DFT results

[hybrid DFT (HSE06)] Sc5SiTe4 in I4/m, #87, +4.5% biaxial strain in the (001) plane, other dimensions held: calculated bandgap = 0.00 eV
[DFT (PBEsol)] Cd2Pb3SnS6 in P3m1: calculated bandgap = 0.31 eV
[DFT (PBEsol)] LiZrNiIn in P4222, #93: polycrystalline longitudinal sound velocity = 4.570 km/s, S-wave velocity of the polycrystalline material = 2.403 km/s, Debye temperature (elastic) = 315.8 K
[DFT (r2SCAN)] Zn2SSe in Pmmn, #59: formation energy from the elements = -0.59 eV/atom
[PBEsol+D3] C3H20N4O10 in Fmm2, #42, at 1 GPa (remark: doubtful): orientationally averaged effective hole mass (harmonic average) = 5.834 m0
[MACE-MPA-0 (machine-learned potential)] Pb3Sn2Se5 in I4/mmm, #139, +1% biaxial strain in the (001) plane: V/N = 29.7 A^3/atom
[DFT (r2SCAN)] Sc4PdCu2Ga in R-3m, #166, +1% biaxial strain in the (11-20) plane: c = 23.03 angstrom, crystallographic density Dx = 5.590 g/cm^3, mean nearest-neighbor separation = 2.820 angstrom, minimum distance from Cu to its nearest neighbors = 2.808 angstrom, maximum first-shell bond length around copper = 3.344 angstrom, lattice strain Δd/d0 of the (11-20) planes = -0.825 %
[PET-OMat-S (machine-learned potential)] La3Hg3Sb4 in I-43d, #220 (remark: without LO-TO splitting): highest optical phonon frequency at Γ = 128 cm⁻¹